Calculated properties

formula; space group; method; calculated band gap [eV]
strontium ruthenium oxide Sr₃Ru₄O₁₆; P4̄; HSE; 0.00
Be₃Ga₄Si₃B₂N₁₂; Pc; HSE; 5.97